Simulation summary

homogeneous gas reaction in which GeCl2(CH3)2 and Al(CH3)3 swap ligands to yield GeCl(CH3)3 and Al(CH3)2Cl | PBE0-D3(BJ)//ωB97X-D3(BJ) (remark: not checked against measurements) | enthalpy change from reactants to products at 298 K -82.2 kJ/mol
gas-phase conversion of VCl4 to V(SiCl3)Cl3 via silylation by SiHCl3 with release of HCl | ωB97M-V//ωB97X-D3(BJ) (remark: not checked against measurements) | enthalpy change from reactants to products at 298 K 93.5 kJ/mol | reaction Gibbs free energy (T = 100 °C, p = 1 bar) 98.3 kJ/mol | reaction Gibbs free energy (T = 200 °C, p = 1 bar) 100.9 kJ/mol | reaction Gibbs free energy (T = 300 °C, p = 1 bar) 103.6 kJ/mol | reaction Gibbs free energy (T = 400 °C, p = 1 bar) 106.4 kJ/mol
the gas-phase protolysis Cu(acac)2 + HN(CH3)2 → Cu(N(CH3)2)(acac) + Hacac, Hacac: acetylacetone (enol), acac: acetylacetonate | PBE0-D3(BJ)//ωB97X-D3(BJ) (remark: the same calculation in ωB97M-V missed its lab check on transition metals' reaction enthalpies) | enthalpy change from reactants to products at 298 K 80.3 kJ/mol
gas-phase ligand exchange TaH3Cp2 + Al(CH3)3 → TaH2(CH3)Cp2 + AlH(CH3)2 | PBE0-D3(BJ)//ωB97X-D3(BJ) (remark: not checked against measurements) | enthalpy change from reactants to products at 298 K 71.4 kJ/mol
gas-phase ligand exchange AlH(CH3)2 + Al(N(CH3)2)3 → AlH(N(CH3)2)(CH3) + Al(N(CH3)2)2(CH3) | PW6B95-D3(BJ)//ωB97X-D3(BJ) (remark: not checked against measurements) | enthalpy change from reactants to products at 298 K -18.9 kJ/mol
the gas-phase insertion Co(tmeda)Cl2 + SiF2 → Co(SiClF2)(tmeda)Cl, tmeda: tetramethylethylenediamine | r²SCAN-D4//ωB97X-D3(BJ) (remark: the same calculation in ωB97M-V missed its lab check on transition metals' reaction enthalpies) | enthalpy change from reactants to products at 298 K -146.9 kJ/mol
gas-phase ligand exchange Rh(MeCp)(chd) + AlCl3 → Rh(chd)Cl + Al(MeCp)Cl2, chd: 1,3-cyclohexadiene | PW6B95-D3(BJ)//ωB97X-D3(BJ) (remark: not checked against measurements) | enthalpy change from reactants to products at 298 K 125.1 kJ/mol
abstraction reaction Si(OCH3)4 + Cl → Si(OCH2)(OCH3)3 + HCl in the gas phase | ωB97M-V//ωB97X-D3(BJ) | enthalpy change from reactants to products at 298 K -27.1 kJ/mol | reaction Gibbs free energy (T = 100 °C, p = 1 bar) -41.4 kJ/mol | reaction Gibbs free energy (T = 200 °C, p = 1 bar) -45.7 kJ/mol | reaction Gibbs free energy (T = 300 °C, p = 1 bar) -50.2 kJ/mol | reaction Gibbs free energy (T = 400 °C, p = 1 bar) -54.9 kJ/mol
oxidative addition of SiH2Cl2 to Rh(C2H4)2(acac) in the gas phase, giving RhH(SiHCl2)(C2H4)2(acac), acac: acetylacetonate | ωB97M-V//ωB97X-D3(BJ) (remark: this method missed its lab check on transition metals' reaction enthalpies; a species has a lower, rearranged form) | enthalpy change from reactants to products at 298 K -33.2 kJ/mol | reaction Gibbs free energy (T = 100 °C, p = 1 bar) 29.0 kJ/mol | reaction Gibbs free energy (T = 200 °C, p = 1 bar) 46.2 kJ/mol | reaction Gibbs free energy (T = 300 °C, p = 1 bar) 63.3 kJ/mol | reaction Gibbs free energy (T = 400 °C, p = 1 bar) 80.3 kJ/mol
the gas-phase oxidative addition Mo(C6H6)(CO)2 + HI → MoH(C6H6)I(CO)2 | PBE0-D3(BJ)//ωB97X-D3(BJ) (remark: the same calculation in ωB97M-V missed its lab check on transition metals' reaction enthalpies; the path may end in a higher isomer of the product) | enthalpy change from reactants to products at 298 K -188.1 kJ/mol
WOF4 + HCOOH → W(HCOO)(OH)F4 (addition, gas phase) | PW6B95-D3(BJ)//ωB97X-D3(BJ) (remark: not checked against measurements; a species has a lower isomer) | enthalpy change from reactants to products at 298 K 4.0 kJ/mol
gas-phase conversion of Ta(CH3O)5 to Ta(CH3O)4(SiH3) via silylation by Si2H6 with release of SiH3OCH3 | r²SCAN-D4//ωB97X-D3(BJ) (remark: not checked against measurements) | enthalpy change from reactants to products at 298 K 44.9 kJ/mol
the gas-phase ligand exchange TiH2Br2 + BH3 → TiH3Br + BH2Br | PW6B95-D3(BJ)//ωB97X-D3(BJ) (remark: not checked against measurements) | enthalpy change from reactants to products at 298 K 118.8 kJ/mol
the gas-phase protolysis Al(CH3)(NH2)Cl + NH3 → Al(NH2)2Cl + CH4 | CCSD(T)//ωB97X-D3(BJ) | enthalpy change from reactants to products at 298 K -86.0 kJ/mol
the gas-phase ligand exchange ZrHF3 + BH3 → ZrH2F2 + BH2F | ωB97M-V//ωB97X-D3(BJ) (remark: not checked against measurements) | enthalpy change from reactants to products at 298 K 80.9 kJ/mol | reaction Gibbs free energy (T = 100 °C, p = 1 bar) 75.3 kJ/mol | reaction Gibbs free energy (T = 200 °C, p = 1 bar) 73.9 kJ/mol | reaction Gibbs free energy (T = 300 °C, p = 1 bar) 72.5 kJ/mol | reaction Gibbs free energy (T = 400 °C, p = 1 bar) 71.2 kJ/mol
gas-phase protolysis Pt(MeCp)(CH3)3 + CH3SH → Pt(CH3S)(CH3)3 + MeCpH, MeCpH: 1-methylcyclopentadiene | PBE0-D3(BJ)//ωB97X-D3(BJ) (remark: the same calculation in ωB97M-V missed its lab check on transition metals' reaction enthalpies) | enthalpy change from reactants to products at 298 K 74.2 kJ/mol
the gas-phase ligand exchange HfI4 + In(CH3)3 → Hf(CH3)I3 + In(CH3)2I | PW6B95-D3(BJ)//ωB97X-D3(BJ) (remark: not checked against measurements) | enthalpy change from reactants to products at 298 K -8.5 kJ/mol
reaction of Al(CH3)2(OH) with H2O to form Al(CH3)(OH)2 and CH4 in the gas phase | r²SCAN-D4//ωB97X-D3(BJ) | enthalpy change from reactants to products at 298 K -144.8 kJ/mol
the gas-phase abstraction Ru(cod)(CO)3 + OH → Ru(cyclo[CH2CH2CHCHCH2CHCHCH])(CO)3 + H2O, cod: 1,5-cyclooctadiene | ωB97M-V//ωB97X-D3(BJ) (remark: this method missed its lab check on transition metals' reaction enthalpies) | enthalpy change from reactants to products at 298 K -136.9 kJ/mol | reaction Gibbs free energy (T = 100 °C, p = 1 bar) -142.1 kJ/mol | reaction Gibbs free energy (T = 200 °C, p = 1 bar) -143.5 kJ/mol | reaction Gibbs free energy (T = 300 °C, p = 1 bar) -144.9 kJ/mol | reaction Gibbs free energy (T = 400 °C, p = 1 bar) -146.3 kJ/mol
the gas-phase abstraction MoO2F2 + SiCl3 → MoO2F + SiCl3F | ωB97M-V//ωB97X-D3(BJ) (remark: this method missed its lab check on transition metals' reaction enthalpies) | enthalpy change from reactants to products at 298 K -108.9 kJ/mol | reaction Gibbs free energy (T = 100 °C, p = 1 bar) -111.0 kJ/mol | reaction Gibbs free energy (T = 200 °C, p = 1 bar) -111.5 kJ/mol | reaction Gibbs free energy (T = 300 °C, p = 1 bar) -111.9 kJ/mol | reaction Gibbs free energy (T = 400 °C, p = 1 bar) -112.3 kJ/mol
silylation Pt(CH3)2(cod) + SiHCl3 = Pt(SiCl3)(CH3)(cod) + CH4, gas phase, cod: 1,5-cyclooctadiene | ωB97M-V//ωB97X-D3(BJ) (remark: not checked against measurements) | enthalpy change from reactants to products at 298 K -137.1 kJ/mol | reaction Gibbs free energy (T = 100 °C, p = 1 bar) -126.7 kJ/mol | reaction Gibbs free energy (T = 200 °C, p = 1 bar) -123.0 kJ/mol | reaction Gibbs free energy (T = 300 °C, p = 1 bar) -119.2 kJ/mol | reaction Gibbs free energy (T = 400 °C, p = 1 bar) -115.2 kJ/mol
the gas-phase addition WOF4 + BCl3 → W(BCl2O)ClF4 | PBE0-D3(BJ)//ωB97X-D3(BJ) (remark: not checked against measurements) | enthalpy change from reactants to products at 298 K -55.9 kJ/mol
gas-phase silylation Cu(iPr-amd) + SiHCl3 → Cu(SiCl3) + HiPr-amd, HiPr-amd: N,N'-diisopropylacetamidine, iPr-amd: N,N'-diisopropylacetamidinate | PBE0-D3(BJ)//ωB97X-D3(BJ) (remark: not checked against measurements) | enthalpy change from reactants to products at 298 K -28.6 kJ/mol
the gas-phase protolysis SiHCl3 + CH3CH2OH → SiHCl2OCH2CH3 + HCl | PBE0-D3(BJ)//ωB97X-D3(BJ) | enthalpy change from reactants to products at 298 K -22.3 kJ/mol